hcp Ta (space group P6_3/mmc) by SevenNet-l3i5 (machine-learned potential) → frequency of the lowest Γ-point optical mode (negative values denote imaginary frequencies) 49.93 cm-1